Calculated properties

Crystal & Case & Theory & Remark & Energy of the final state relative to the neutral passivated site alone and NH3 in the gas [eV] \\
\hline
As DB with one Al, one Ga and one In back bond near the Al₂O₃/As-terminated In₀.₅Ga₀.₅As(001) interface & 1.0 Å into the In0.5Ga0.5As from interface 2, the lower As-terminated (001) face of In0.5Ga0.5As against Al2O3, total charge 0, reaction: As-H + NH3 → As-NH2 + H2 & HISS & one path at one site in one model; an end point may not be fully relaxed; the path dips below its end; not checked against measurements & 1.79 \\
Si dangling bond with three Si back-bonds in the near-interface region of Si(001) covered by Al$_{2}$O$_{3}$ & 0.9 Å into the Si from interface 1, the upper (001) face of Si against Al2O3, total charge 0, reaction: Si-H + NH3 → Si-NH2 + H2 & RPBE & one path at one site in one model; an end point may not be fully relaxed; not checked against measurements & 1.00 \\